{"compound": "alpha-quartz silicon(IV) oxide", "space_group": "P3₂21", "system": "Oᵢ–Ge_Si complex, charge +2, spin 1, about C1 symmetry, nucleus: O with 2 Si at 1.62 Å, 2.93 Å from the atom with the most spin", "method": "DFT-HSE06", "¹⁷O A-tensor eigenvalue of smallest magnitude [MHz]": -0.68, "intermediate-magnitude principal value of the ¹⁷O hyperfine tensor [MHz]": -0.73, "¹⁷O principal hyperfine coupling constant (largest in magnitude) [MHz]": -3.17, "core-polarisation term of the isotropic ¹⁷O HFCC [MHz]": 0.43}